DFT results

compound  method  remark  result
amorphous B40Mo37W13N10  r2SCAN  a learned potential made the glass; this method failed its lab check  thermal conductivity at 100 K 1.83 W/mK; thermal conductivity at 150 K 2.60 W/mK; thermal conductivity at 200 K 3.32 W/mK; thermal conductivity at 250 K 4.02 W/mK; thermal conductivity at 400 K 6.10 W/mK; thermal conductivity at 500 K 7.52 W/mK
NiPd metallic glass (atomic ratio Ni:Pd = 50:50)  r2SCAN  a learned potential made the glass; some cells are partly ordered; this method failed its lab check  thermal conductivity at 600 K 24.3 W/mK